Simulation summary

The (101) surface of Nb8Mn in I4/mmm was studied in DFT-r2SCAN, where its surface energy equals 2.4 J/m2.